Simulation summary

| Formula | Symmetry | System | Functional | Remark | Defect formation energy [eV] |
|---|---|---|---|---|---|
| MgRu2Ge2 | No. 127 | neutral Mg-on-Ge antisite, 30-atom cell, from the pure elements | r²SCAN | - | -0.14 |
| Sn3Ge4C | No. 156 | neutral missing C atom, 32-atom cell, from the pure elements | HSE06 | doubtful: it includes the strain energy of another functional's geometry | -2.24 |
| Ca6Zn5Ga | No. 65 | neutral missing Ca atom (next to 1 Ga and 7 Zn), 36-atom cell, from the pure elements | HSE06 | doubtful: it includes the strain energy of another functional's geometry | 1.37 |
| Y8PSe4S3 | No. 166 | neutral missing S atom, 32-atom cell, from the pure elements | BEEF-vdW | doubtful: it includes the strain energy of another functional's geometry | 4.44 |
| W2V2S7Se | No. 8 | neutral missing W atom (next to 5 S and 1 Se), 24-atom cell, from the pure elements | HSE06+D3(BJ) | doubtful: it includes the strain energy of another functional's geometry | 6.59 |
| HfCuAl5 | No. 123 | neutral Cu-on-Hf antisite, 28-atom cell, from the pure elements | r2SCAN-L | doubtful: it includes the strain energy of another functional's geometry | 1.35 |
| ZrPd14In | P4/mmm | neutral Zr-on-Pd antisite (site 2 of 5), 32-atom cell, from the pure elements | MS-PBEl | doubtful: it includes the strain energy of another functional's geometry | -3.38 |
| BaLaF5 | No. 15 | neutral Cu interstitial, 28-atom cell, from the pure elements | r²SCAN | - | 4.39 |